Calculated properties

According to optB86b-vdW on r2SCAN geometries, the point defect Co_Al in cubic OsAl [Pm-3m] has a magnetic moment of Co of 0.66 μB.